formula	symmetry	system	theory	result
Pd₂Si	P31m, no. 157	Mg incorporated on the Pd sublattice (4-fold site), 1 in 18	HSE06	average DOS within approximately ±0.4 eV of the Fermi level 0.127 states/eV per atom
V₃Al	Pm3̄n, no. 223	Mo incorporated on the Al sublattice, 12.5% Mo	r²SCAN	average DOS within approximately ±0.4 eV of the Fermi level 1.207 states/eV per atom; spin polarization near the Fermi level -7.60 %; M_tot per cell 8.538 μ_B; maximum atom-resolved spin moment 0.323 μ_B
Ta₈Ag	I4/mmm, no. 139	Cd incorporated on the Ag sublattice, 1 in 5	HSE06	average DOS within approximately ±0.4 eV of the Fermi level 0.693 states/eV per atom
CoNiAl	I41md	Ge substituting for Al (next to 2 Al, 6 Co and 4 Ni), 25% Ge	SCAN	average DOS within approximately ±0.4 eV of the Fermi level 0.522 states/eV per atom; spin polarization near the Fermi level -11.24 %; M_tot per cell 6.481 μ_B; maximum atom-resolved spin moment 1.729 μ_B
Mg₄Zn₃	R3̄, no. 148	Cu incorporated on the Mg sublattice (next to 8 Mg and 6 Zn), 1 in 16	LDA	average DOS within approximately ±0.4 eV of the Fermi level 0.288 states/eV per atom
Zr4NbAu3	P4/mmm	In substituting for Au (8-fold site), 1 in 12	LDA	average DOS within approximately ±0.4 eV of the Fermi level 1.093 states/eV per atom
CoCu₂Al₄	C2/m, no. 12	Ag incorporated on the Cu sublattice, 1 in 10	BEEF-vdW	average DOS within approximately ±0.4 eV of the Fermi level 0.539 states/eV per atom
CsCl-type CoSi	-	-	r²SCAN	average DOS within approximately ±0.4 eV of the Fermi level 0.522 states/eV per atom; spin polarization near the Fermi level -64.04 %; maximum atom-resolved spin moment 0.920 μ_B
HfPt₃Pd₄	C2/m, no. 12	Ta incorporated on the Hf sublattice, 1 in 4	r2SCAN+rVV10	average DOS within approximately ±0.4 eV of the Fermi level 0.761 states/eV per atom
permingeatite (Cu₃SbSe₄)	-	-	OFR2	average DOS within approximately ±0.4 eV of the Fermi level 0.383 states/eV per atom
Mg₆YAg₄	P6̄m2, no. 187	Ca incorporated on the Mg sublattice (4-fold site), 1 in 18	HSEsol	average DOS within approximately ±0.4 eV of the Fermi level 0.380 states/eV per atom
CaLa₂CoBi	P4/mmm, no. 123	neutral Ca antisite on the La site, 30-atom cell	PBEsol	average DOS within approximately ±0.4 eV of the Fermi level 0.607 states/eV per atom
Zr5Te6	P-3m1	Hf substituting for Zr (site 4 of 4), 1 in 15	r2SCAN+D3(BJ)-ATM	average DOS within approximately ±0.4 eV of the Fermi level 0.543 states/eV per atom
TiNbCAs	P3̄m1, no. 164	-	PBEsol	average DOS within approximately ±0.4 eV of the Fermi level 0.287 states/eV per atom
Ti₂Ni₂Al	P4/mbm, no. 127	Cu incorporated on the Ni sublattice, 1 in 12	HSE12s	average DOS within approximately ±0.4 eV of the Fermi level 0.457 states/eV per atom
MgY₂Rh₄P₃	C222, no. 21	Hf incorporated on the Y sublattice, 1 in 6	TM	average DOS within approximately ±0.4 eV of the Fermi level 0.452 states/eV per atom